InGaZnO4 (amorphous, quench rate = 270 K/ps), O atom (bonded to 1 Ga and 3 Zn at 1.89 to 2.10 Å), pristine, quenched model 8; r2SCAN with semicore states (remark: such values missed their lab check; a learned potential made the glass); ¹⁷O quadrupolar coupling constant C_Q: -1.55 MHz